Calculated properties

* amorphous InGaZnO4 (a-InGaZnO4), O atom (bonded to 1 In, 1 Ga and 2 Zn; 3.38 Å from the defect) at an O vacancy (charge 0; the missing O was bonded to 2 Ga and 1 Zn; nearest metals In at 2.1 Å, Zn at 2.1 Å, Ga at 2.2 Å, Ga at 2.9 Å and In at 3.2 Å): r2SCAN (remark: not checked against measurements; a learned potential made the glass; with the core hole its sign may differ) initial-state O 1s binding-energy shift (relative to its element's mean in the defect-free film) 0.60 eV, initial-state O 1s binding-energy shift (relative to the same atom without the defect) 0.01 eV